Computed values

GGA-PBEsol run on Chevrel-phase CoMo3S4 [No. 2] finished: maximum on-site magnetic moment = 0.84 μB, μ_0M_s = 0.00 T, magnitude of the spin polarization at the Fermi level = 0.00 %, lowest energy among non-FM spin configurations, referenced to FM = -17 meV per magnetic atom
r2SCAN+U+rVV10 run on CoWO3(SeO4) [Pmn21] finished: V/N = 12.7 Å³ per atom